Relaxed structures from a DFT study of interstitial Pd in ScAl7N8 (Cm)

They can include metastable forms and reference structures, such as a clean host or a free molecule. Learned potentials proposed many of the starting structures, and made any amorphous part.

A periodic cell (Al28N32PdSc4, charge +4), relaxed in r2SCAN with forces of up to 0.14 eV/Å left:
65
Lattice="-5.0116 6.3218 5.4805 5.0116 6.3218 -5.4805 -5.0257 6.3218 -5.484" pbc="T T T"
Sc 0 12.618 -10.941
Al 0.113 11.108 -8.203
N -0.669 9.464 -7.492
N -0.54 12.636 -7.361
Al -2.43 12.677 -7.328
Al -2.719 9.499 -7.083
Al -4.749 15.825 -5.578
N -2.939 6.345 -5.496
Al -0.003 6.409 -5.481
N 1.942 6.45 -5.535
Sc 0.004 9.482 -5.499
N 2.077 9.504 -5.501
Al -0.078 12.514 -5.544
Sc -5.029 12.701 -5.469
N -2.899 12.659 -5.483
N -2.828 15.827 -5.503
Al -5.037 9.506 -5.398
N -3.1 9.498 -5.335
Al 2.564 7.963 -4.553
Al -2.366 14.203 -4.557
Al -2.475 7.898 -4.49
N -0.599 7.862 -4.493
N -5.595 7.97 -4.515
N -5.601 11.031 -4.507
Al -2.484 11.084 -4.479
N -0.615 11.109 -4.49
N -5.667 17.194 -4.496
N -5.367 14.453 -4.449
N -3.035 4.735 -2.76
N 1.976 4.703 -2.761
Al -4.953 7.926 -2.758
N 1.953 7.887 -2.752
Al -4.95 11.069 -2.759
Al 0.065 11.082 -2.752
Al 0.019 4.777 -2.723
N -3.054 7.915 -2.687
Al 0.053 7.897 -2.748
N -3.047 11.06 -2.67
Al -4.791 14.171 -2.686
N -2.921 14.251 -2.742
N -5.614 9.497 -2.027
N -0.584 6.333 -1.921
Al -7.479 9.497 -1.94
N -0.568 12.64 -1.91
Al -2.384 3.196 -1.816
N -0.469 3.196 -1.801
Al -2.476 6.327 -1.849
Al -2.383 9.473 -1.826
N -0.468 9.493 -1.814
Al -7.412 12.628 -1.84
Al -2.448 12.649 -1.85
N -5.508 12.663 -1.841
N -3.118 6.222 -0.062
Sc -5.195 9.579 -0.089
N -3.01 9.482 0.044
Al -2.71 11.256 0.822
Al -2.457 4.739 0.928
Al -3.337 7.752 0.854
Al -7.405 11.139 0.936
N -5.357 7.79 0.959
N -5.52 11.234 0.988
Pd -1.739 9.356 1.756
N -3.053 4.78 2.731
Al -5.058 7.91 2.833
N -3.057 7.927 2.757

A periodic cell (Al28N32PdSc4), relaxed in r2SCAN with forces of up to 0.19 eV/Å left:
65
Lattice="-5.0116 6.3218 5.4805 5.0116 6.3218 -5.4805 -5.0257 6.3218 -5.484" pbc="T T T"
Sc -0.037 12.639 -10.893
Al 0.007 10.983 -8.234
N -0.859 9.533 -7.383
Al -2.407 12.636 -7.369
N -0.5 12.62 -7.373
Al -2.761 9.584 -7.26
Sc 0.028 9.446 -5.565
Al 0.008 6.324 -5.47
N 2.121 9.488 -5.51
N -2.833 12.607 -5.547
N -2.929 15.806 -5.541
N -3.01 6.3 -5.403
Al -4.971 9.524 -5.389
N -3.064 9.482 -5.395
Sc -4.946 12.74 -5.415
Al -2.236 14.14 -4.654
Al 2.553 7.922 -4.564
N -0.581 7.818 -4.51
Al -2.466 7.885 -4.529
N -5.616 8.025 -4.497
N -5.583 11.043 -4.499
Al -2.432 11.064 -4.548
N -0.559 11.102 -4.528
N -5.868 14.353 -4.549
N -5.633 17.265 -4.506
Pd -4.093 14.701 -3.376
N 1.923 4.809 -2.783
Al -4.956 7.908 -2.756
N 1.947 7.872 -2.76
Al 0.059 10.991 -2.78
N -3.053 4.703 -2.707
Al 0.055 4.836 -2.727
N -3.058 7.911 -2.725
Al 0.038 7.878 -2.745
Al -4.992 11.089 -2.738
N -3.061 11.092 -2.736
N -2.226 14.23 -2.694
Al -6.092 14.149 -2.644
N -5.61 9.476 -2.009
N -0.598 6.354 -1.885
Al -7.483 9.447 -1.912
Al -2.452 9.492 -1.852
N -0.432 12.522 -1.891
Al -2.247 3.211 -1.786
N -0.312 3.244 -1.773
Al -2.48 6.319 -1.849
N -0.535 9.454 -1.84
Al -2.36 12.604 -1.832
Al -7.685 12.461 -1.742
N -5.751 12.537 -1.75
Al -4.95 6.239 -0.056
N -3.023 9.537 -0.063
Sc -5.069 9.558 -0.06
N -3.047 6.263 -0.04
Al 0.001 9.484 -0.005
N -3.025 12.654 -0.029
Al -2.73 7.91 0.828
Al -2.434 4.735 0.912
N -5.347 7.79 0.872
Al -2.484 11.046 0.912
Al -7.473 11.059 0.961
N -5.605 11.19 1.024
N -3.081 4.663 2.69
N -3.013 7.843 2.791
Al -5.171 7.865 2.756

A periodic cell (Al28N32PdSc4, charge -2), relaxed in r2SCAN with forces of up to 0.28 eV/Å left:
65
Lattice="-5.0116 6.3218 5.4805 5.0116 6.3218 -5.4805 -5.0257 6.3218 -5.484" pbc="T T T"
Al -0.058 11.029 -8.107
N -0.644 9.415 -7.405
Al -2.504 9.441 -7.342
Al -2.465 12.629 -7.325
N -0.582 12.647 -7.291
Al -2.516 15.783 -7.343
N -3.153 15.695 -5.57
Sc 0.03 9.253 -5.489
N 2.122 9.413 -5.476
Al -4.94 9.476 -5.468
N -3.042 9.499 -5.511
N -2.922 12.625 -5.498
Sc -4.998 12.624 -5.429
Al -1.034 6.079 -4.838
Al -2.394 11.045 -4.611
N -0.513 11.053 -4.62
Al -2.387 14.237 -4.629
N -5.607 14.336 -4.578
Al 2.76 7.931 -4.537
Al -2.715 7.976 -4.455
N -5.592 10.91 -4.546
N -5.348 17.251 -4.46
N -5.364 8.025 -4.417
N -0.867 7.854 -4.308
N 1.953 7.862 -2.789
Al -4.966 11.027 -2.772
N -3.001 11.019 -2.817
Al 0.083 11.021 -2.846
Al -4.945 14.256 -2.841
N -3.002 14.278 -2.829
Al 0.024 4.684 -2.688
N 1.976 4.721 -2.727
Al 0.028 7.861 -2.712
Al -4.981 7.92 -2.624
N -3.115 7.897 -2.605
N -3.237 4.72 -2.502
N -5.637 12.678 -2.297
N -0.456 12.61 -2.143
Al -2.313 12.675 -2.004
N -0.6 6.284 -1.903
N -5.661 9.488 -1.918
N -0.515 9.49 -1.876
Al -7.442 12.621 -1.929
N -0.47 3.07 -1.766
Al -2.383 3.155 -1.843
Al -2.511 6.294 -1.784
Al -2.415 9.485 -1.83
Pd -4.222 12.276 -0.551
Al -0.022 9.448 -0.058
Sc -0.097 12.649 -0.078
N -2.18 12.735 -0.089
Al -4.952 6.31 0.005
N -2.836 9.477 -0.008
Sc -4.989 9.759 0.022
N -7.885 12.588 0.022
N -3.005 6.299 0.051
Al -2.436 4.683 0.919
N -5.522 7.85 0.876
Al -2.442 7.914 0.925
Al -2.481 11.116 0.883
Al -7.983 10.853 1.083
N -6.181 10.735 1.413
Al -4.934 7.895 2.643
N -3.054 4.698 2.712
N -3.064 7.896 2.721

A periodic cell (Al28N32PdSc4, charge -2, atomic moments summing to 1.2 μB), relaxed in r2SCAN with forces of up to 0.40 eV/Å left:
65
Lattice="-5.0116 6.3218 5.4805 5.0116 6.3218 -5.4805 -5.0257 6.3218 -5.484" pbc="T T T"
Al -0.017 11.002 -8.1
N -0.652 9.413 -7.395
Al -2.516 9.439 -7.344
Al -2.465 12.613 -7.345
N -0.581 12.614 -7.298
Al -2.514 15.787 -7.346
Sc 0.07 9.142 -5.491
N 2.193 9.444 -5.481
Al -5.016 9.488 -5.488
N -3.115 9.516 -5.546
N -2.9 12.613 -5.514
Al -5.011 15.737 -5.49
N -3.113 15.709 -5.549
Sc -4.974 12.614 -5.431
Al -1.043 6.288 -4.893
Al 2.664 7.875 -4.579
Al -2.375 11.012 -4.643
N -0.496 11.036 -4.625
Al -2.375 14.214 -4.643
N -5.585 10.934 -4.517
N -5.586 14.294 -4.518
N -5.387 8.008 -4.436
Al -2.857 8.019 -4.429
N -5.379 17.219 -4.436
N -1.028 7.98 -4.199
Al 0.072 11.004 -2.851
N 1.952 4.719 -2.776
N 1.952 7.863 -2.775
Al -4.934 11.02 -2.751
N -2.974 10.983 -2.846
Al -4.934 14.209 -2.752
N -2.975 14.244 -2.847
Al 0.016 4.708 -2.697
Al 0.017 7.875 -2.697
N -3.176 4.696 -2.558
Al -5.028 7.903 -2.622
N -3.175 7.888 -2.561
N -5.685 12.615 -2.184
N -0.451 12.613 -2.145
Al -2.309 12.613 -2.025
N -0.6 6.292 -1.894
N -5.662 9.491 -1.915
Al -7.512 12.614 -1.925
Al -2.399 3.12 -1.831
N -0.495 3.093 -1.821
Al -2.511 6.291 -1.787
Al -2.399 9.464 -1.83
N -0.495 9.49 -1.82
Pd -4.227 12.615 -0.566
N -2.19 12.611 -0.078
Sc -0.113 12.615 -0.075
Al -4.95 6.291 0.006
N -3.004 6.292 0.046
N -2.817 9.463 0.002
Sc -4.942 9.763 -0.01
N -7.91 12.613 0.022
Al -2.43 4.691 0.929
N -5.508 7.867 0.855
Al -2.43 7.891 0.93
Al -2.343 11.029 0.903
Al -7.878 10.885 1.052
N -6.044 10.92 1.283
Al -4.941 7.9 2.63
N -3.07 4.69 2.713
N -3.072 7.894 2.713

A periodic cell (Al28N32PdSc4, charge -4), relaxed in r2SCAN with forces of up to 0.46 eV/Å left:
65
Lattice="-5.0116 6.3218 5.4805 5.0116 6.3218 -5.4805 -5.0257 6.3218 -5.484" pbc="T T T"
Al 0.005 11.039 -8.088
Al -2.512 9.466 -7.361
N -0.682 9.484 -7.429
Al -2.491 12.611 -7.294
N -0.593 12.638 -7.275
N -3.027 15.694 -5.602
Sc 0.038 9.092 -5.537
Al -4.921 9.389 -5.526
N -3.034 9.476 -5.525
N -2.953 12.605 -5.472
Al -4.927 15.812 -5.528
N 2.145 9.392 -5.438
Sc -5.077 12.642 -5.175
Al -1.069 6.172 -4.948
Al -2.37 14.211 -4.658
N -5.562 10.751 -4.612
Al -2.389 11.022 -4.624
N -0.515 11.027 -4.633
Al 2.751 7.877 -4.547
N -5.565 14.495 -4.537
N -5.347 7.955 -4.426
Al -2.74 7.976 -4.431
N -4.949 17.29 -4.441
N -0.914 7.857 -4.167
Al 0.066 11.006 -2.867
N -5.83 12.594 -2.933
N -2.929 14.287 -2.878
N 1.954 7.84 -2.778
Al -4.959 10.994 -2.829
N -2.999 10.995 -2.815
N 1.907 4.745 -2.729
Al -4.923 14.195 -2.668
Al -0.044 4.718 -2.635
Al -4.985 7.894 -2.621
N -3.128 7.883 -2.568
Al 0.02 7.856 -2.617
N -3.165 4.72 -2.41
N -0.483 12.604 -2.173
N -5.645 9.483 -1.951
Al -7.41 12.627 -2.005
Al -2.338 12.655 -2.013
Al -7.506 9.453 -1.896
N -0.488 3.049 -1.807
Al -2.397 3.117 -1.795
N -0.572 6.299 -1.764
Al -2.418 9.479 -1.787
N -0.513 9.516 -1.826
Al -2.465 6.301 -1.722
Pd -4.257 12.655 -0.559
N -2.153 12.622 -0.057
Sc -0.07 12.598 -0.099
N -7.883 12.659 -0.057
Al -4.919 6.282 0.019
N -2.897 9.468 0.009
Sc -5.08 9.786 0.017
N -2.972 6.309 0.1
N -5.503 7.849 0.843
Al -2.889 11.147 0.833
Al -2.381 4.671 0.958
Al -2.378 7.945 0.976
Al -8.006 10.883 1.112
N -6.179 10.886 1.395
Al -4.947 7.887 2.616
N -3.089 4.665 2.718
N -3.092 7.928 2.729

A periodic cell (Al28N32PdSc4, charge -4, atomic moments summing to 1.1 μB), relaxed in r2SCAN with forces of up to 0.52 eV/Å left:
65
Lattice="-5.0116 6.3218 5.4805 5.0116 6.3218 -5.4805 -5.0257 6.3218 -5.484" pbc="T T T"
Al 0.013 11.026 -8.078
N -0.658 9.447 -7.408
Al -2.506 9.454 -7.35
Al -2.494 15.765 -7.376
Al -2.489 12.615 -7.284
N -0.596 12.618 -7.27
N -3.022 15.7 -5.586
Sc 0.058 9.071 -5.493
Al -4.958 9.404 -5.509
N -3.065 9.483 -5.541
N -2.952 12.603 -5.464
Al -4.917 15.824 -5.54
N 2.168 9.397 -5.448
Sc -5.071 12.626 -5.178
Al -1.056 6.24 -4.928
N -0.492 11.018 -4.65
Al 2.678 7.822 -4.581
N -5.561 10.771 -4.561
Al -2.375 11.004 -4.641
Al -2.376 14.209 -4.643
N -5.58 14.497 -4.579
N -5.366 7.94 -4.44
Al -2.8 7.994 -4.421
N -4.958 17.287 -4.434
N -0.992 7.921 -4.136
N -2.957 10.967 -2.852
Al 0.071 11.003 -2.876
N -5.795 12.635 -2.865
N 1.947 7.832 -2.769
Al -4.945 14.253 -2.792
N -2.973 14.261 -2.842
N 1.927 4.739 -2.716
Al -4.933 11.016 -2.734
Al -0.033 4.72 -2.641
Al -5.014 7.88 -2.628
Al 0.014 7.856 -2.623
N -3.159 7.868 -2.548
N -3.156 4.711 -2.42
N -0.463 12.612 -2.197
N -5.664 9.455 -1.96
Al -7.417 12.629 -2.009
Al -2.313 12.6 -2.029
Al -2.395 3.117 -1.792
N -0.493 3.056 -1.81
N -0.568 6.297 -1.761
Al -2.418 9.47 -1.801
N -0.504 9.52 -1.824
Al -2.467 6.296 -1.722
Pd -4.238 12.633 -0.552
N -2.118 12.558 -0.098
Sc -0.057 12.595 -0.114
N -7.875 12.669 -0.062
Al -4.922 6.289 0.02
N -2.903 9.486 0.006
Sc -5.076 9.824 -0.002
N -2.97 6.307 0.104
N -5.517 7.861 0.845
Al -2.843 11.137 0.858
Al -2.382 4.659 0.96
Al -2.397 7.953 0.957
Al -7.992 10.906 1.103
N -6.16 10.939 1.391
Al -4.939 7.9 2.609
N -3.081 4.666 2.72
N -3.085 7.934 2.717

A periodic cell (Al28N32PdSc4, charge -3, atomic moments summing to 0.6 μB), relaxed in r2SCAN with forces of up to 0.59 eV/Å left:
65
Lattice="-5.0116 6.3218 5.4805 5.0116 6.3218 -5.4805 -5.0257 6.3218 -5.484" pbc="T T T"
Al 0.02 11.036 -8.089
Al -2.516 9.465 -7.37
N -0.669 9.463 -7.427
Al -2.496 15.768 -7.386
Al -2.492 12.61 -7.316
N -0.6 12.622 -7.28
N -3.014 15.681 -5.593
Sc 0.035 9.102 -5.509
Al -4.955 9.422 -5.496
N 2.141 9.384 -5.45
N -3.06 9.492 -5.538
N -2.937 12.598 -5.485
Al -4.922 15.803 -5.521
Sc -5.028 12.635 -5.262
Al -1.008 6.212 -4.805
Al 2.711 7.845 -4.577
N -5.593 10.825 -4.58
Al -2.365 11.009 -4.635
N -0.489 11.022 -4.637
Al -2.365 14.198 -4.641
N -5.605 14.444 -4.571
N -5.364 7.962 -4.434
Al -2.772 7.989 -4.43
N -4.937 17.273 -4.44
N -0.959 7.935 -4.14
Al 0.085 11.007 -2.862
N -2.973 14.263 -2.851
N 1.89 4.742 -2.76
N 1.95 7.839 -2.789
Al -4.927 10.971 -2.819
N -2.973 10.979 -2.845
Al -4.931 14.286 -2.806
Al -0.044 4.694 -2.601
Al -4.999 7.878 -2.629
N -3.146 7.882 -2.554
Al 0.026 7.877 -2.62
N -5.65 12.628 -2.587
N -3.151 4.715 -2.416
N -0.454 12.604 -2.177
N -5.656 9.467 -1.971
Al -7.398 12.627 -1.961
Al -2.303 12.622 -2.02
N -0.491 3.038 -1.786
Al -2.396 3.112 -1.799
N -0.576 6.304 -1.786
Al -2.418 9.482 -1.791
N -0.502 9.522 -1.807
Al -2.479 6.305 -1.726
Pd -4.387 12.544 -0.688
N -2.145 12.616 -0.116
Sc -0.059 12.595 -0.099
Al -4.928 6.282 0.014
N -2.94 9.511 0.014
Sc -5.122 9.762 -0.01
N -7.835 12.651 -0.025
N -2.981 6.314 0.099
Al -2.939 11.217 0.798
Al -2.428 4.657 0.929
N -5.505 7.84 0.86
Al -2.436 7.971 0.937
Al -7.98 10.897 1.1
N -6.143 10.865 1.412
Al -4.925 7.884 2.627
N -3.058 4.684 2.716
N -3.062 7.913 2.72

A periodic cell (Al28N32PdSc4, charge -1, atomic moments summing to 0.6 μB), relaxed in r2SCAN with forces of up to 0.25 eV/Å left:
65
Lattice="-5.0116 6.3218 5.4805 5.0116 6.3218 -5.4805 -5.0257 6.3218 -5.484" pbc="T T T"
Al 0.063 11.057 -8.32
N -0.457 9.447 -7.604
Al -2.306 9.489 -7.502
Al 2.505 9.448 -7.419
Al -2.413 12.6 -7.308
N -0.505 12.562 -7.275
Al -2.512 15.766 -7.28
Pd -4.196 9.196 -6.097
Sc -4.968 6.553 -5.471
N 2.124 9.428 -5.467
N -2.233 9.51 -5.52
Sc -0.118 9.461 -5.544
Sc -4.99 12.422 -5.487
N -2.896 12.558 -5.475
Al -4.965 15.782 -5.482
N -3.022 15.766 -5.448
Al -2.365 7.877 -4.568
N -5.543 14.215 -4.612
Al -2.456 14.159 -4.568
N -5.536 17.334 -4.609
Al -2.273 11.074 -4.529
N -0.378 7.734 -4.45
Al 2.137 7.699 -4.417
N -0.356 11.175 -4.428
N -5.897 11.025 -4.313
N -6.069 7.702 -4.176
N -3.08 4.731 -2.774
Al 0.063 4.732 -2.796
N 2.017 4.765 -2.83
N -3.066 7.875 -2.765
N -3.069 11.014 -2.786
Al -4.946 14.165 -2.839
N -3.076 14.162 -2.778
Al -5.006 7.849 -2.688
Al -4.995 11.018 -2.712
Al -0.018 7.844 -2.631
Al 0.032 11.063 -2.628
N 1.831 7.85 -2.55
N -0.663 3.151 -2.153
N -0.635 6.245 -1.92
Al -2.503 6.274 -1.868
N -5.619 9.443 -1.909
Al -2.457 9.451 -1.857
N -5.529 12.636 -1.856
Al -2.509 12.613 -1.863
N -0.637 12.638 -1.913
N -0.567 9.459 -1.822
Al -7.429 12.632 -1.836
N -3.123 12.538 -0.073
Al -4.959 6.316 0.002
N -3.057 6.337 -0.044
Sc -4.986 9.448 0.033
N -2.911 9.452 -0.029
N -7.856 12.629 -0.011
Al -5.021 12.574 -0.032
Al -1.028 3.013 0.504
Al -2.39 11.051 0.846
N -5.597 7.757 0.945
Al -2.397 7.872 0.86
Al -7.466 11.05 0.916
N -5.599 11.13 0.939
Al -2.738 4.822 1.026
Al -4.969 7.849 2.706
N -2.997 7.845 2.66
N -3.113 4.726 2.873

A periodic cell (Al28N32PdSc4, charge +1, atomic moments summing to 0.8 μB), relaxed in r2SCAN with forces of up to 0.26 eV/Å left:
65
Lattice="-5.0116 6.3218 5.4805 5.0116 6.3218 -5.4805 -5.0257 6.3218 -5.484" pbc="T T T"
Al 0.005 11.043 -8.152
N -0.618 9.483 -7.345
N -0.524 12.648 -7.28
Al -2.432 12.668 -7.259
Al -2.499 9.483 -7.247
N -2.895 6.295 -5.441
Al 0.062 6.37 -5.442
N 1.977 6.358 -5.448
Al -4.986 9.483 -5.424
N -3.037 9.482 -5.412
Sc 0.023 9.482 -5.421
N 2.09 9.483 -5.449
Sc -4.986 12.744 -5.423
N -2.893 12.669 -5.442
Sc -4.986 18.866 -5.425
Pd -4.145 15.787 -4.662
N -0.581 7.811 -4.469
N -5.59 7.948 -4.52
Al -2.454 7.88 -4.536
Al 2.571 7.921 -4.52
N -5.59 11.017 -4.52
Al -2.454 11.083 -4.537
N -0.581 11.155 -4.47
Al -2.241 14.111 -4.459
N -5.804 14.341 -4.406
N -5.797 17.267 -4.411
N -3.106 7.845 -2.757
Al -4.98 7.869 -2.769
Al -4.98 11.095 -2.769
N -3.106 11.12 -2.758
N -3.046 4.739 -2.695
Al 0.017 7.9 -2.71
N 1.95 7.912 -2.688
Al 0.017 11.065 -2.711
Al -5.01 14.242 -2.668
N -3.046 14.227 -2.697
Al 0.056 4.775 -2.61
N 1.935 4.763 -2.601
N -5.497 9.482 -2.03
Al -2.673 9.483 -2.013
N -0.612 6.354 -1.86
Al -7.392 9.483 -1.873
N -0.738 9.483 -1.943
N -0.614 12.612 -1.863
Al -2.418 3.161 -1.784
N -0.518 3.161 -1.784
Al -2.493 6.328 -1.799
Al -7.444 12.618 -1.778
N -5.536 12.638 -1.797
Al -2.494 12.637 -1.799
Al -1.073 9.483 -0.137
Al -4.949 6.273 0.036
N -3.035 6.286 0.032
N -7.322 9.485 0.019
Sc -5.134 9.485 0.001
N -2.939 9.484 -0.029
Al -2.44 4.723 0.961
Al -7.26 11.172 1.023
N -5.383 7.75 1.07
Al -2.691 7.835 1.051
Al -2.687 11.131 1.051
N -5.388 11.217 1.072
N -3.062 4.731 2.792
Al -4.955 7.869 2.87
N -3.077 7.88 2.881

A periodic cell (Al28N32PdSc4, charge +3, atomic moments summing to 0.8 μB), relaxed in r2SCAN with forces of up to 0.18 eV/Å left:
65
Lattice="-5.0116 6.3218 5.4805 5.0116 6.3218 -5.4805 -5.0257 6.3218 -5.484" pbc="T T T"
Sc -0.014 12.606 -10.927
Al 0.081 11.078 -8.224
N -0.672 9.437 -7.518
N -0.547 12.633 -7.386
Al -2.441 12.695 -7.337
Al -2.701 9.557 -7.166
Al -4.714 15.825 -5.583
N -2.952 6.354 -5.492
Al 0.021 6.399 -5.468
N 1.964 6.403 -5.494
Sc -0.007 9.478 -5.523
N 2.064 9.502 -5.491
Al -0.144 12.518 -5.547
Sc -4.962 12.646 -5.508
N -2.831 12.65 -5.483
N -2.783 15.866 -5.514
Al -5.023 9.507 -5.408
N -3.082 9.507 -5.384
Al -2.475 7.911 -4.512
N -0.594 7.864 -4.501
N -5.601 7.978 -4.52
Al 2.555 7.957 -4.547
N -5.611 11.021 -4.502
Al -2.468 11.071 -4.483
N -0.606 11.094 -4.484
Al -2.441 14.221 -4.538
N -5.029 14.374 -4.497
N -5.667 17.166 -4.511
N -3.057 4.736 -2.753
Al -4.956 7.929 -2.766
Al -4.954 11.076 -2.76
Al 0.005 4.823 -2.71
N 1.905 4.807 -2.698
N -3.064 7.93 -2.708
Al 0.034 7.913 -2.745
N 1.942 7.919 -2.741
N -3.049 11.064 -2.679
Al 0.067 11.083 -2.747
Al -4.75 14.162 -2.688
N -2.876 14.248 -2.684
N -5.602 9.499 -2.027
N -0.639 6.37 -1.923
Al -7.464 9.516 -1.946
N -0.564 12.631 -1.898
Al -2.385 3.21 -1.799
N -0.48 3.221 -1.797
Al -2.512 6.343 -1.842
Al -2.401 9.478 -1.814
N -0.477 9.504 -1.808
Al -7.422 12.65 -1.834
Al -2.438 12.63 -1.817
N -5.504 12.667 -1.832
N -3.165 6.223 -0.061
Sc -5.234 9.582 -0.071
N -3.041 9.464 0.035
Al -2.468 4.749 0.924
Al -3.41 7.749 0.863
Al -7.411 11.162 0.948
Al -2.678 11.203 0.915
N -5.392 7.791 0.971
N -5.538 11.246 1.001
Pd -1.69 9.188 1.665
N -3.049 4.792 2.733
Al -5.091 7.918 2.846
N -3.093 7.919 2.763

A periodic cell (Al28N32PdSc4, charge +1, atomic moments summing to 0.8 μB), relaxed in r2SCAN with forces of up to 0.14 eV/Å left:
65
Lattice="-5.0116 6.3218 5.4805 5.0116 6.3218 -5.4805 -5.0257 6.3218 -5.484" pbc="T T T"
Al 0.013 11.065 -8.219
N -0.626 9.52 -7.378
Al -2.662 12.663 -7.433
N -0.746 12.66 -7.379
Al -2.508 9.478 -7.324
Al 0.032 6.326 -5.466
N 1.979 6.335 -5.46
Al -4.998 9.439 -5.502
N -3.092 9.407 -5.502
N 2.115 9.54 -5.479
Sc 0.022 9.553 -5.459
N -2.946 12.632 -5.475
Al -4.968 15.87 -5.472
N -3.054 15.859 -5.505
Al -1.081 12.548 -5.353
Al -2.453 7.87 -4.586
Al 2.549 7.935 -4.571
N -0.579 7.838 -4.538
N -5.621 7.991 -4.521
N -5.419 10.916 -4.459
Al -2.684 14.329 -4.479
N -5.596 17.33 -4.498
Al -2.748 10.915 -4.445
N -0.844 11.043 -4.401
N -5.402 14.41 -4.435
Al 0.084 4.699 -2.804
N 1.953 4.709 -2.767
Al 0.061 7.946 -2.794
Al -5.049 7.957 -2.774
N 1.93 7.959 -2.779
N -3.045 4.742 -2.75
N -3.05 7.888 -2.728
Al -4.989 11.054 -2.662
Al 0.006 11.085 -2.746
Al -4.962 14.272 -2.654
N -3.116 11.03 -2.62
N -3.08 14.257 -2.649
Al -2.224 6.268 -1.982
N -0.391 6.316 -2.046
N -0.511 3.159 -1.855
Al -7.54 9.512 -1.861
N -5.668 9.494 -1.923
N -0.617 12.642 -1.944
Al -7.462 12.653 -1.856
Al -2.415 3.183 -1.819
Al -2.411 9.472 -1.794
N -0.509 9.483 -1.82
Al -2.498 12.645 -1.82
N -5.555 12.661 -1.828
Pd -4.107 6.825 -0.659
N -2.289 6.343 0.046
Sc -0.11 6.346 0.006
Sc -5 9.423 -0.002
N -2.892 9.47 0.022
N -7.95 12.639 -0.03
Sc -10.018 12.655 -0.017
Al -7.461 11.085 0.898
N -5.584 11.131 0.94
Al -2.444 11.064 0.923
Al -2.299 4.708 0.973
N -5.766 7.813 1.027
Al -2.264 7.985 1
N -3.078 4.772 2.706
Al -4.981 7.868 2.726
N -3.057 7.897 2.722

A periodic cell (Al28N32PdSc4), relaxed in r2SCAN with forces of up to 0.17 eV/Å left:
65
Lattice="-5.0116 6.3218 5.4805 5.0116 6.3218 -5.4805 -5.0257 6.3218 -5.484" pbc="T T T"
Al 0.027 10.986 -8.194
N -0.607 9.448 -7.338
Al -2.399 12.621 -7.256
N -0.495 12.602 -7.284
Al -2.488 9.444 -7.242
Al 0.062 6.336 -5.421
N 1.966 6.339 -5.437
N -3.019 9.437 -5.4
Sc 0.048 9.446 -5.421
Al -4.968 9.459 -5.412
N 2.115 9.455 -5.435
N -2.834 12.596 -5.442
Sc -4.934 12.755 -5.405
Sc -4.968 18.837 -5.409
Pd -4.063 15.531 -4.66
Al -2.434 7.838 -4.518
N -5.572 7.925 -4.511
Al 2.589 7.887 -4.511
N -5.56 11.003 -4.516
Al -2.425 11.031 -4.52
N -0.554 11.105 -4.453
Al -2.228 14.078 -4.477
N -0.564 7.787 -4.447
N -5.838 14.275 -4.369
N -5.827 17.306 -4.403
Al -4.954 7.833 -2.76
Al -4.955 11.062 -2.761
N -3.026 4.696 -2.693
N -3.08 7.81 -2.74
Al 0.035 7.877 -2.682
N 1.973 7.875 -2.68
Al 0.04 11.022 -2.692
N -3.08 11.077 -2.741
Al -4.989 14.207 -2.663
N -3.003 14.174 -2.655
Al 0.066 4.748 -2.594
N 1.941 4.726 -2.585
N -5.462 9.447 -2.035
Al -2.637 9.444 -1.971
Al -7.36 9.449 -1.86
N -0.715 9.456 -1.908
Al -2.402 3.121 -1.777
N -0.501 3.127 -1.77
Al -2.476 6.283 -1.788
N -0.595 6.327 -1.837
Al -7.428 12.579 -1.765
N -5.521 12.601 -1.781
Al -2.473 12.596 -1.777
N -0.594 12.568 -1.849
Al -1.009 9.49 -0.064
Al -4.941 6.23 0.039
N -3.037 6.244 0.036
N -7.249 9.476 -0.004
Sc -5.122 9.456 0.011
N -2.911 9.459 -0.01
N -7.885 12.573 0.055
Al -2.413 4.7 0.964
Al -7.267 11.085 1.008
N -5.363 7.705 1.081
Al -2.681 7.795 1.057
Al -2.679 11.119 1.063
N -5.375 11.19 1.098
N -3.038 4.696 2.794
Al -4.948 7.829 2.879
N -3.074 7.838 2.899

A periodic cell (Al28N32PdSc4, charge -3, atomic moments summing to 0.5 μB), relaxed in r2SCAN with forces of up to 0.15 eV/Å left:
65
Lattice="-5.0116 6.3218 5.4805 5.0116 6.3218 -5.4805 -5.0257 6.3218 -5.484" pbc="T T T"
Al 0.047 11.068 -8.322
N -0.5 9.475 -7.607
Al -2.365 9.436 -7.453
N -0.545 12.615 -7.375
Al -2.446 12.605 -7.31
Al -2.526 15.81 -7.268
Pd -4.357 9.647 -6.025
Al -0.042 12.668 -5.556
Al 0.045 6.302 -5.466
N -2.905 6.376 -5.46
Sc -4.993 6.525 -5.499
N -2.255 9.437 -5.514
Sc -0.15 9.481 -5.54
N 2.1 9.464 -5.482
N -2.851 12.602 -5.507
Al -4.96 15.79 -5.477
Sc -5.101 12.375 -5.381
N -3.015 15.78 -5.42
Al -2.895 10.975 -4.559
Al -2.468 14.152 -4.554
N -5.574 14.287 -4.594
N -5.548 17.366 -4.622
Al 2.284 7.792 -4.472
Al -2.284 7.868 -4.531
N -0.074 11.192 -4.452
N -0.379 7.762 -4.418
N -5.901 7.931 -4.329
N -3.089 4.749 -2.77
Al 0.042 4.745 -2.771
N 1.999 4.751 -2.815
N -3.082 7.916 -2.794
Al -4.981 11.177 -2.816
Al -4.955 14.17 -2.842
N -3.082 14.198 -2.757
Al -5.006 7.93 -2.729
N -2.964 11.017 -2.651
Al 0.028 7.839 -2.622
N 1.895 7.876 -2.618
Al -0.092 11.063 -2.605
N -0.649 3.108 -2.284
N -5.626 9.526 -1.955
Al -2.458 3.145 -1.917
Al -2.517 6.315 -1.873
N -0.651 6.269 -1.935
Al -2.51 12.651 -1.85
N -0.658 12.698 -1.921
Al -2.454 9.441 -1.812
N -0.579 9.42 -1.794
Al -7.418 12.602 -1.848
N -5.523 12.712 -1.75
N -3.158 6.455 -0.13
Sc -5.022 9.484 0.008
N -2.949 9.478 -0.001
N -3.065 12.589 -0.021
Al -1.133 3.415 0.699
N -5.616 7.775 0.901
Al -2.417 7.872 0.859
Al -2.408 11.047 0.873
Al -7.472 11.09 0.921
N -5.603 11.178 0.935
Al -3.129 4.94 1.098
N -1.35 5.054 1.429
Al -4.955 7.85 2.645
N -3.016 7.82 2.662
N -3.28 4.729 3.074
